Calculated properties

A15 PtV3, Hf on the vanadium site, x_Hf = 4.17% by r²SCAN => density of states within about 0.4 eV of the Fermi energy 1.119 states/eV per atom
In3Pt12Ti (No. 123) by r²SCAN => density of states within about 0.4 eV of the Fermi energy 0.565 states/eV per atom